Task: estimate the optB88-vdW//rev-vdW-DF2 result for SiH₂Cl₂* → SiH₂Cl* + Cl* on the Ni-terminated (100) surface of δ-Ni₂Si (b < a < c setting) with 5.7 CO/nm² preadsorbed (1.05 nm² cell) (remark: the same calculation in rev-vdW-DF2 missed its lab check on clean surfaces' barriers; the barrier may be too high, as the path starts above the reactants' lowest state; the saddle has no imaginary mode on a rigid slab; the layer rearranges into a higher form than its reference, and a lower one may exist; the barrier may be too low, as DFT didn't follow the whole path).
Answer: transition-state energy relative to the gas-phase reactant -0.36 eV and difference in gas-referenced transition-state energy between the covered and clean surfaces (covered − clean) 0.77 eV